Simulation summary

With r2SCAN, we obtain for Ru₂YGe₂ (space group I4/mmm, tetragonal) a D_calc of 8.21 g/cc, a signed distance to the hull of all other phases (positive above) of -91 meV per atom, an atomisation energy per atom of 5.60 eV atom⁻¹ and a D(EF) of 0.44 per eV per atom. With r2SCAN, we obtain for NbZr₂C₃ (space group Pnma, orthorhombic) a D_calc of 6.95 g/cc, a signed distance to the hull of all other phases (positive above) of 14 meV per atom, an atomisation energy per atom of 7.66 eV atom⁻¹ and a D(EF) of 0.25 per eV per atom.